DFT results

crystal	symmetry	system	method	remark	result
m-ZrO2	-	C_O-Ga_Zr complex	DFT-r2SCAN	the host may rearrange around C_O–Ga_Zr(+5); C_O–Ga_Zr(+5) may not be converged	transition level ε(5+/3+) measured from the VBM 1.35 eV
MgVO3	Cmcm	(010) surface, ending in O over MgV	r²SCAN+U	-	computed band gap energy at the crystal face 2.13 eV
DyZn12(1 0 1) slab	I4/mmm	terminated by Zn over 4 Zn and, on the other side, terminated by Zn over DyZn4	DFT-r2SCAN	-	surface energy γ̄ (mean of top and bottom surfaces) 1.08 J m⁻²; average isotropic surface stress (positive = tensile) 0.7 N/m
BaCaMgSbP	Cmc21	O_P defect	r²SCAN+rVV10 with HSE06 band edges	-	no. of unpaired electrons for defect charge +1 0.00; no. of unpaired electrons for defect charge 0 1
BaSr2O3(10-11) slab	P-3m1	terminated by half a plane of Ba over O	DFT-r2SCAN	-	outward displacement of the outermost Ba atoms relative to the slab centre 0.28 Å
ordered crystalline InGaZnO4	-	Ag_i migration, 1+ charge state	RPA+ on HSE06's orbitals	this method missed its lab check	E_m along [0 1 0] 0.36 eV
Sc3In2Ga(1 0 0) slab	P4/mmm	terminated by 3 Sc over In2Ga	DFT-r2SCAN	-	E_vac − E_F 3.12 eV
antifluorite K2PtCl6(3 3 1) slab	-	terminated by 2 Cl (out of KCl3) over KCl (out of KCl3) and Pt	r²SCAN+rVV10	-	computed band gap energy at the crystal face 1.72 eV